When Be/Zr co-doped rocksalt GaN with 16.7% Be and 16.7% Zr on the cation sites (fully relaxed Ga<sub>32</sub>Be<sub>8</sub>Zr<sub>8</sub>N<sub>48</sub> supercell, one special quasi-random structure) is calculated with LDA (remark: the same calculation in r2SCAN+rVV10 missed its lab check), the total energy relative to the wurtzite structure is 526.3 meV per formula unit. When (Li, Si) co-doped layered hexagonal GaN with 4.17% Li and 8.33% Si on the cation sites, layers held flat (fully relaxed Ga<sub>42</sub>Si<sub>4</sub>Li<sub>2</sub>N<sub>48</sub> supercell, one special quasi-random structure) is calculated with PBEsol (remark: not checked against measurements), the total energy relative to the wurtzite structure is 440.1 meV per formula unit. When zinc blende GaN with Ca on 25% of the cation sites and Ge on 25% of the cation sites (stress-free, one quasi-random Ga24Ca12Ge12N48 cell) is calculated with r2SCAN (remark: not checked against measurements), the total energy relative to the wurtzite structure is 72.8 meV per formula unit. We ran r2SCAN+rVV10 on layered hexagonal (held flat) AlN with Y on 25% of the cation sites, with the dopants filling adjacent basal planes in turn (stress-free, Al36Y12N48 cell) (remark: not checked against measurements) and found that its total energy relative to the wurtzite structure is 317.2 meV per formula unit. When layered hexagonal (held flat) AlN with C on 4.17% of the anion sites and O on 4.17% of the anion sites (no external stress, supercell composition Al<sub>48</sub>C<sub>2</sub>N<sub>44</sub>O<sub>2</sub>) is calculated with r2SCAN+rVV10 (remark: not checked against measurements), the total energy relative to the wurtzite structure is 203.2 meV per formula unit. We ran LDA on rock salt Al0.75Sc0.25N with As on 2.08% of the anion sites (fully relaxed Al<sub>36</sub>Sc<sub>12</sub>N<sub>47</sub>As supercell, one special quasi-random structure) (remark: the same calculation in r2SCAN+rVV10 missed its lab check) and found that its total energy relative to the wurtzite structure is 120.5 meV per formula unit. We ran r2SCAN+rVV10 on Li/Ga co-doped zinc-blende ZnO (25% Li and 25% Ga, as fractions of cation sites) (fully relaxed Zn<sub>24</sub>Li<sub>12</sub>Ga<sub>12</sub>O<sub>48</sub> supercell, one special quasi-random structure) (remark: not checked against measurements) and found that its total energy relative to the wurtzite structure is 15.6 meV per formula unit. We ran HSE06 on r2SCAN+rVV10 geometries on Sr/Ti co-doped zinc-blende AlN (4.17% Sr and 4.17% Ti, as fractions of cation sites) (fully relaxed Al<sub>44</sub>Sr<sub>2</sub>Ti<sub>2</sub>N<sub>48</sub> supercell, one special quasi-random structure) (remark: not checked against measurements) and found that its total energy relative to the wurtzite structure is 74.9 meV per formula unit. We ran r2SCAN+rVV10 on rock salt Zn0.67Mg0.33O with uncompensated vacancies on 4.17% of the O sites (fully relaxed Zn<sub>32</sub>Mg<sub>16</sub>O<sub>46</sub> supercell, one special quasi-random structure) (remark: this method missed its lab check) and found that its total energy relative to the wurtzite structure is 45.8 meV per formula unit.